Simulation summary

## CaV2Ga4 (space group I4/mmm, #139), Ca_{Ga} (q = 0), supercell of 28 atoms
LDA results
near-Fermi-level density of states (DOS, window half-width ≈ 0.4 eV): 0.778 states/eV per atom

## Fr2WOCl5 (space group I4mm), N substituting for O, 1 in 4
r2SCAN results
near-Fermi-level density of states (DOS, window half-width ≈ 0.4 eV): 0.282 states/eV per atom

## TaNb4Se2S2 (space group C2/m, #12), P_{S}, 1 of 6 replaced
r2SCAN results
near-Fermi-level density of states (DOS, window half-width ≈ 0.4 eV): 0.481 states/eV per atom

## MgAg4Al2 (space group R-3m, #166), Sn_{Mg}, 1 of 4 replaced
HSEsol results
near-Fermi-level density of states (DOS, window half-width ≈ 0.4 eV): 0.271 states/eV per atom

## Te3As4 (space group C2/m, #12), As_{i} (q = 0), supercell of 42 atoms
PBEsol+D3 results
near-Fermi-level density of states (DOS, window half-width ≈ 0.4 eV): 0.334 states/eV per atom

## V4N (space group Pm-3m)
WC results
near-Fermi-level density of states (DOS, window half-width ≈ 0.4 eV): 1.153 states/eV per atom

## Ga3B5N4As4 (space group Cm), neutral As-on-Ga antisite (next to 1 N), 32-atom cell
HSE12s results
remark: doubtful
near-Fermi-level density of states (DOS, window half-width ≈ 0.4 eV): 0.063 states/eV per atom

## CaLa2SnN (space group P4/mmm, #123), v_{Sn} (q = 0), supercell of 30 atoms
r2SCAN-L results
near-Fermi-level density of states (DOS, window half-width ≈ 0.4 eV): 0.603 states/eV per atom

## IrCo4Pt (space group C2, #5)
BEEF-vdW results
near-Fermi-level density of states (DOS, window half-width ≈ 0.4 eV): 1.225 states/eV per atom
spin polarization near the Fermi level: -40.83 %
largest local spin magnetic moment μ_spin: 1.789 μ_B

## Ca2AgZn4Ge3 (space group P-4m2, #115)
HSE03 results
near-Fermi-level density of states (DOS, window half-width ≈ 0.4 eV): 0.229 states/eV per atom

## Hf4ZnN2S (space group P-6m2, #187), Se_{N}, 1 of 8 replaced
r2SCAN+rVV10 results
near-Fermi-level density of states (DOS, window half-width ≈ 0.4 eV): 0.329 states/eV per atom

## VF3 (space group Pm-3m, #221), Va_{V} (q = 0), supercell of 32 atoms
r2SCAN-L results
near-Fermi-level density of states (DOS, window half-width ≈ 0.4 eV): 0.366 states/eV per atom
spin polarization near the Fermi level: 99.97 %
net spin magnetisation per cell: 11 μ_B
largest local spin magnetic moment μ_spin: 1.944 μ_B

## Ta2Mo (space group P-3m1), neutral Mo vacancy, 36-atom cell
HSE06 results
near-Fermi-level density of states (DOS, window half-width ≈ 0.4 eV): 0.866 states/eV per atom

## VW3 (space group Fm-3m, #225), Va_{W} (q = 0) (next to 8 W), supercell of 32 atoms
r2SCAN results
near-Fermi-level density of states (DOS, window half-width ≈ 0.4 eV): 0.555 states/eV per atom

## SrPtZn (space group Pnma, #62), Cd_{Zn}, 12.5% Cd doping
r2SCAN+SOC results
near-Fermi-level density of states (DOS, window half-width ≈ 0.4 eV): 0.324 states/eV per atom

## Nb2GaC (space group R-3m, #166), v_{Nb} (q = 0), supercell of 28 atoms
r2SCAN results
near-Fermi-level density of states (DOS, window half-width ≈ 0.4 eV): 0.399 states/eV per atom

## Ta2Co3Ni3Al4 (space group I4/mmm, #139)
LDA (VWN) results
remark: doubtful: the average over energy may be far from the value at the Fermi level itself, and can even change the other way
near-Fermi-level density of states (DOS, window half-width ≈ 0.4 eV): 0.671 states/eV per atom

## ordered Sn0.5Ge0.25Si0.25 (space group P63mc, #186), v_{Ge} (q = 0), supercell of 32 atoms
LDA results
near-Fermi-level density of states (DOS, window half-width ≈ 0.4 eV): 0.280 states/eV per atom

## PuCl3 (space group P63/m), neutral Pu vacancy, 24-atom cell
PBEsol results
remark: doubtful
near-Fermi-level density of states (DOS, window half-width ≈ 0.4 eV): 1.300 states/eV per atom
spin polarization near the Fermi level: 99.99 %

## WPt6Cu (space group P4/mmm, #123), Pd_{Pt} (next to 4 Cu and 8 Pt), 1 of 24 replaced
r2SCAN+rVV10 results
near-Fermi-level density of states (DOS, window half-width ≈ 0.4 eV): 0.658 states/eV per atom

## Pd14InSb (space group P4/mmm)
r2SCAN results
near-Fermi-level density of states (DOS, window half-width ≈ 0.4 eV): 1.036 states/eV per atom

## Mo3Ga2B2 (space group Immm, #71)
PBEsol results
near-Fermi-level density of states (DOS, window half-width ≈ 0.4 eV): 0.690 states/eV per atom

## NbWIrO9 (space group P3, #143), W_{i} (q = 0), supercell of 36 atoms
LDA results
near-Fermi-level density of states (DOS, window half-width ≈ 0.4 eV): 0.382 states/eV per atom

## YRhAl5 (space group P4/mmm, #123), Al_{Y} (q = 0), supercell of 56 atoms
mBEEF results
near-Fermi-level density of states (DOS, window half-width ≈ 0.4 eV): 0.287 states/eV per atom